ZrSn2S6, nanosheet
functional: DFT (PBEsol)
electron affinity χ: 5.80 eV

(10-10) trigonal Sc2AlN3 surface [No. 164], 10.8 Å film
functional: DFT (PBE)
electron affinity χ: 2.99 eV